DFT results

Formula, Space group, Theory, Remark, Result
Y2Si3O3N4, P21, HSE06, -, calculated Eg^dir 5.12 eV; bandgap calculated with spin–orbit coupling (SOC) 4.62 eV
Ce2Nd2O7, Fd-3m, HSE06, 4f levels left out, calculated Eg^dir 4.00 eV; bandgap calculated with spin–orbit coupling (SOC) 3.93 eV
BaSrInNbO6, F-43m, HSE06, -, calculated Eg^dir 5.26 eV; bandgap calculated with spin–orbit coupling (SOC) 5.21 eV
Ca3SnSe4, P4/mmm, HSE06, -, calculated Eg^dir 0.70 eV; bandgap calculated with spin–orbit coupling (SOC) 0.64 eV
Li2SrI4, Cmmm, HSE06, -, calculated Eg^dir 4.67 eV; bandgap calculated with spin–orbit coupling (SOC) 4.33 eV
TaMo2O6, P42nm, r2SCAN+U+rVV10, -, calculated Eg^dir 1.05 eV
MgHgZn2Se4, I-42m, HSE06+D3, -, calculated Eg^dir 2.08 eV; bandgap calculated with spin–orbit coupling (SOC) 1.94 eV; density ρ 5.74 g/cc; formation energy with respect to competing phases 37 meV atom⁻¹
Y2O2(O2), C2/m, HSE06, -, calculated Eg^dir 5.96 eV; bandgap calculated with spin–orbit coupling (SOC) 5.80 eV